Calculated properties

crystal, space group, system, method, theoretical smallest direct gap [eV]
HfSnO4, P-3m1, -, hybrid DFT (HSE06), 3.889
germanium(II) telluride (GeTe), -, "2D form, -0.5% in-plane biaxial strain", HSE03, 0.834